Computed values

## amorphous form of In₂O₃, In atom (bonded to 6 O; 3.21 Å from the defect) at an O vacancy holding two H (charge 0; as two H on metals; the missing O was bonded to 3 In; nearest metals In at 2.2 Å, In at 2.3 Å, In at 2.4 Å, In at 3.2 Å and In at 3.2 Å)
LAK on r2SCAN geometries results
remark: such values missed their lab check, which had only other elements; a learned potential made the glass
¹¹⁵In NMR quadrupolar coupling parameter C_Q: 117 MHz

## a-InGaZnO (In:Ga:Zn = 2:1:1), In atom (bonded to 5 O; 3.30 Å from the defect) at an O vacancy holding one H (charge -1; as H on metal; the missing O was bonded to 1 In, 1 Ga and 1 Zn; nearest metals Ga at 1.5 Å, In at 1.8 Å, Zn at 2.1 Å, In at 3.6 Å and In at 3.6 Å)
HSE06 on r2SCAN geometries results
remark: such values missed their lab check, which had only other elements; a learned potential made the glass; it may ionize in a larger cell; metals trap two of the electrons, and in HSE06 such forms are almost never as stable as charge +1
¹¹⁵In NMR quadrupolar coupling parameter C_Q: 256 MHz